First-principles data

According to GGA-PBEsol, calcite-type CdCO₃ (+0.75% biaxial strain parallel to (101̄0)) has a calculated band gap of 2.70 eV.